Simulation summary

aqueous conversion of [Au(C2O4)(OH)(H2O)] (square planar, singlet, ligand bound by 2 carboxyl O) to [Au(C2HO4)(OH)2(H2O)] (square planar, singlet, ligand bound by 1 carboxyl O, protonated at carboxyl O), balanced by liquid water; ligand, in any protonation state: oxalate
functional: PBE0-D3(BJ)/SMD//B3LYP-D4 with no outer waters
remark: not checked against measurements
ΔG° at 25 °C: 20.6 kJ/mol

aqueous conversion of [Cu(C3H2O4)(H2O)3] (square pyramidal, doublet, ligand bound by 2 carboxyl O) to [Cu(C3H2O4)(H2O)4] (octahedral, doublet, ligand bound by 2 carboxyl O), balanced by liquid water; ligand, in any protonation state: malonate
functional: LC-ωPBE-D3(BJ)/SMD//B3LYP-D4 with no outer waters
remark: not checked against measurements
ΔG° at 25 °C: 8.4 kJ/mol

aqueous conversion of [InF(OH)(H2O)4]⁺ (octahedral, singlet) to [InF(OH)(H2O)5]⁺ (pentagonal bipyramidal, singlet), mass-balanced with liquid-phase water
functional: PBE0-D3(BJ)/SMD//B3LYP-D4 with no outer waters
remark: not checked against measurements
ΔG° at 25 °C: 18.3 kJ/mol

aqueous conversion of [SiF4(H2O)2] (octahedral, singlet) to [SiF4] (tetrahedral, singlet), mass-balanced with liquid-phase water
functional: LC-ωPBE-D3(BJ)/SMD//B3LYP-D4 with no outer waters
remark: not checked against measurements
ΔG° at 25 °C: 9.2 kJ/mol

aqueous conversion of [Cu(C6H6O7)(H2O)3] (octahedral, doublet, ligand bound by 1 alcohol OH and 2 carboxyl O, protonated at carboxyl O and coordinated alcohol O) to [Cu(C6H6O7)(H2O)2] (square pyramidal, doublet, ligand bound by 1 alcohol OH and 2 carboxyl O, protonated at carboxyl O and coordinated alcohol O), balanced by liquid water; ligand, in any protonation state: citrate
functional: LC-ωPBE-D3(BJ)/SMD//B3LYP-D4 with no outer waters
remark: not checked against measurements
ΔG° at 25 °C: -8.5 kJ/mol

aqueous conversion of [Hf(O2)(OH)3(H2O)2]⁻ (distorted pentagonal bipyramidal, singlet, ligand bound by 2 O) to [Hf(O2)(OH)3(H2O)]⁻ (trigonal prismatic, singlet, ligand bound by 2 O), balanced by liquid water; ligand, in any protonation state: peroxide
functional: PBE0-D3(BJ)/SMD//B3LYP-D4 with no outer waters
remark: not checked against measurements
ΔG° at 25 °C: -1.7 kJ/mol

aqueous conversion of [Sb(C5H7O2)(OH)2] (seesaw, singlet, ligand bound by 2 carbonyl O) to [Sb(C5H7O2)(OH)2(H2O)] (square pyramidal, singlet, ligand bound by 2 carbonyl O), balanced by liquid water; ligand, in any protonation state: acetylacetonate
functional: ωB97M-V/SMD//B3LYP-D4 with 12 explicit outer waters and a learned potential's vibrations
remark: not checked against measurements; unsure by about 10 kJ/mol
ΔG° at 25 °C: 0.0 kJ/mol

aqueous conversion of [Al(C6H6O7)(H2O)3]⁺ (octahedral, singlet, ligand bound by 1 alcohol OH and 2 carboxyl O, protonated at carboxyl O and coordinated alcohol O) to [Al(C6H6O7)(H2O)4]⁺ (octahedral, singlet, ligand bound by 1 alcohol O and 1 carboxyl O, protonated at carboxyl O ×2), balanced by liquid water; ligand, in any protonation state: citrate
functional: ωB97M-V/SMD//B3LYP-D4 with 12 explicit outer waters and a learned potential's vibrations
remark: not checked against measurements; unsure by about 10 kJ/mol
ΔG° at 25 °C: 25.0 kJ/mol

aqueous conversion of [Sr(C6H5O7)(H2O)5]⁻ (dodecahedral, singlet, ligand bound by 1 alcohol OH and 2 carboxyl O, protonated at coordinated alcohol O) to [Sr(C6H5O7)(H2O)5]⁻ (dodecahedral, singlet, ligand bound by 3 carboxyl O, protonated at alcohol O), ligand, in any protonation state: citrate
functional: LC-ωPBE-D3(BJ)/SMD//B3LYP-D4 with no outer waters
remark: not checked against measurements
ΔG° at 25 °C: 19.8 kJ/mol

aqueous conversion of [Si(C2H4NO2)2(OH)4]²⁻ (octahedral, singlet, ligand bound by 2 amine N) to [SiO(C2H4NO2)2(OH)2]²⁻ (trigonal bipyramidal, singlet, ligand bound by 2 amine N), balanced by liquid water; ligand, in any protonation state: glycinate
functional: PBE0-D3(BJ)/SMD//B3LYP-D4 with no outer waters
remark: not checked against measurements
ΔG° at 25 °C: -0.7 kJ/mol

aqueous conversion of [ZnI(H2O)5]⁺ (octahedral, singlet) to [ZnI(H2O)3]⁺ (tetrahedral, singlet), mass-balanced with liquid-phase water
functional: LC-ωPBE-D3(BJ)/SMD//B3LYP-D4 with no outer waters
remark: not checked against measurements
ΔG° at 25 °C: -9.5 kJ/mol

aqueous conversion of [MoO2(C9H6NO)(OH)(H2O)] (distorted octahedral, singlet, ligand bound by 1 phenolic O and 1 ring N) to [MoO2(C9H6NO)(OH)] (trigonal bipyramidal, singlet, ligand bound by 1 phenolic O and 1 ring N), balanced by liquid water; ligand, in any protonation state: 8-hydroxyquinolinate
functional: PBE0-D3(BJ)/SMD//B3LYP-D4 with no outer waters
remark: not checked against measurements
ΔG° at 25 °C: -2.5 kJ/mol

aqueous conversion of [CoF2(H2O)4] (octahedral, quartet) to [CoF2(H2O)2] (tetrahedral, quartet), mass-balanced with liquid-phase water
functional: r2SCAN-D4/SMD//B3LYP-D4 with no outer waters
remark: not checked against measurements
ΔG° at 25 °C: 6.3 kJ/mol

the aqueous conversion of [WO2(C2HO4)(C2H2O4)(OH)(H2O)] (distorted octahedral, singlet, ligand bound by 2 carboxyl O, protonated at carboxyl O ×3) to [WO2(C2HO4)(C2H2O4)(OH)] (octahedral, singlet, ligand bound by 3 carboxyl O, protonated at carboxyl O ×3), balanced by liquid water; ligand, in any protonation state: oxalate
functional: r2SCAN-D4/SMD//B3LYP-D4 with no outer waters
remark: not checked against measurements
ΔG° at 25 °C: -3.7 kJ/mol

the aqueous conversion of [Fe(C3H4N2)(OH)(H2O)4]²⁺ (octahedral, sextet, ligand bound by 1 ring N, protonated at ring N) to [Fe(C3H4N2)(OH)(H2O)3]²⁺ (trigonal bipyramidal, sextet, ligand bound by 1 ring N, protonated at ring N), balanced by liquid water; ligand, in any protonation state: imidazole
functional: ωB97M-V/SMD//B3LYP-D4 with no outer waters
remark: not checked against measurements
ΔG° at 25 °C: 26.8 kJ/mol

aqueous conversion of [Ni(C2H4N4)(OH)(H2O)4]⁺ (octahedral, triplet, ligand bound by 1 ring N, protonated at ring N) to [Ni(C2H3N4)(H2O)5]⁺ (octahedral, triplet, ligand bound by 1 ring N), balanced by liquid water; ligand, in any protonation state: 3-amino-1,2,4-triazole
functional: r2SCAN-D4/SMD//B3LYP-D4 with no outer waters
remark: not checked against measurements
ΔG° at 25 °C: 2.1 kJ/mol

aqueous conversion of [Co(C2H6O7P2)(H2O)4] (octahedral, quartet, ligand bound by 2 phosphoryl O, protonated at alcohol O and phosphoryl O ×2) to [Co(C2H6O7P2)(H2O)3] (octahedral, quartet, ligand bound by 1 alcohol OH and 2 phosphoryl O, protonated at coordinated alcohol O and phosphoryl O ×2), balanced by liquid water; ligand, in any protonation state: 1-hydroxyethane-1,1-diphosphonate
functional: PBE0-D3(BJ)/SMD//B3LYP-D4 with no outer waters
remark: not checked against measurements
ΔG° at 25 °C: 3.8 kJ/mol

aqueous conversion of [Ru(C2H7O7P2)(H2O)5]²⁺ (octahedral, doublet, ligand bound by 1 phosphoryl O, protonated at alcohol O and phosphoryl O ×3) to [Ru(C2H7O7P2)(H2O)4]²⁺ (octahedral, doublet, ligand bound by 2 phosphoryl O, protonated at alcohol O and phosphoryl O ×3), balanced by liquid water; ligand, in any protonation state: 1-hydroxyethane-1,1-diphosphonate
functional: ωB97M-V/SMD//B3LYP-D4 with 12 explicit outer waters and a learned potential's vibrations
remark: not checked against measurements; unsure by about 10 kJ/mol
ΔG° at 25 °C: 0.0 kJ/mol

the aqueous conversion of [Zn(HS)(H2O)4]⁺ (distorted trigonal bipyramidal, singlet) to [Zn(HS)(H2O)5]⁺ (octahedral, singlet), balanced by liquid water; ligand, in any protonation state: sulfide
functional: PBE0-D3(BJ)/SMD//B3LYP-D4 with no outer waters
remark: not checked against measurements
ΔG° at 25 °C: 12.9 kJ/mol

the aqueous conversion of [Ni(C2H6NO)(H2O)4]⁺ (octahedral, triplet, ligand bound by 1 alcohol O and 1 amine N) to [Ni(C2H7NO)(OH)(H2O)3]⁺ (octahedral, triplet, ligand bound by 1 alcohol OH and 1 amine N, protonated at coordinated alcohol O), balanced by liquid water; ligand, in any protonation state: ethanolamine
functional: r2SCAN-D4/SMD//B3LYP-D4 with no outer waters
remark: not checked against measurements
ΔG° at 25 °C: 8.7 kJ/mol

aqueous conversion of [Mn(NH3)6]³⁺ (octahedral, quintet) to [Mn(NH3)6]³⁺ (octahedral, triplet)
functional: r2SCAN-D4/SMD//B3LYP-D4 with no outer waters
remark: not checked against measurements
ΔG° at 25 °C: 26.5 kJ/mol

aqueous conversion of [Ge(H2PO4)2(OH)2(H2O)] (trigonal bipyramidal, singlet, ligand bound by 2 phosphoryl O, protonated at phosphoryl O ×4) to [Ge(H2PO4)2(OH)2] (tetrahedral, singlet, ligand bound by 2 phosphoryl O, protonated at phosphoryl O ×4), balanced by liquid water; ligand, in any protonation state: phosphate
functional: r2SCAN-D4/SMD//B3LYP-D4 with no outer waters
remark: not checked against measurements
ΔG° at 25 °C: -1.7 kJ/mol

the aqueous conversion of [AsO(OH)3] (tetrahedral, singlet) to [As(OH)5] (trigonal bipyramidal, singlet), balanced by liquid water
functional: LC-ωPBE-D3(BJ)/SMD//B3LYP-D4 with no outer waters
remark: not checked against measurements
ΔG° at 25 °C: 19.2 kJ/mol

aqueous conversion of [Hg(NH2OH)(H2O)5]²⁺ (distorted octahedral, singlet, ligand bound by 1 amine N, protonated at O on N) to [Hg(NH2OH)(H2O)4]²⁺ (trigonal bipyramidal, singlet, ligand bound by 1 amine N, protonated at O on N), balanced by liquid water; ligand, in any protonation state: hydroxylamine
functional: LC-ωPBE-D3(BJ)/SMD//B3LYP-D4 with no outer waters
remark: not checked against measurements
ΔG° at 25 °C: 2.1 kJ/mol